Calculated properties

crystal, symmetry, method, lattice constant a [Å], lattice constant c [Å], density [g/cm³], mean distance to the nearest neighbour [Å], shortest distance between two atoms [Å]
Al5P2As2Sb, "R3m, #160", HSE, 4.023, 49.43, 3.368, 2.430, 2.369